{"compound": "Na₂SnZrSe₂S₂", "space_group": "No. 10", "method": "LDA", "mean atomic volume [Å³ per atom]": 22.2}
{"compound": "Ba₂SrO₃", "space_group": "No. 63", "method": "TM", "mean atomic volume [Å³ per atom]": 19.2}
{"compound": "BaCuSn₂", "space_group": "No. 166", "method": "r2SCAN", "mean atomic volume [Å³ per atom]": 28.1}
{"compound": "Zr2PtAl3", "space_group": "P3m1", "method": "SevenNet-0 (machine-learned potential)", "mean atomic volume [Å³ per atom]": 18.3}